DFT results

Formula; System; Method; Remark; Net s spin on the atom (in its PAW sphere) [electrons]
amorphous InGaZnO4 of low density (4.75 g/cm³); "H atom (neighbours Ga at 1.62 Å (which has 3 O), In at 2.19 Å (3 O); nearest O at 2.70 and 2.83 Å) at an O vacancy holding one H (charge 0; as H on metal; the missing O was bonded to 1 In, 1 Ga and 1 Zn; nearest metals In at 1.8 Å, Zn at 2.0 Å, Ga at 2.3 Å, In at 3.7 Å and Zn at 4.1 Å)"; HSE06 on r2SCAN geometries; "a learned potential made the glass; this form is never the stable one in HSE06"; 0.027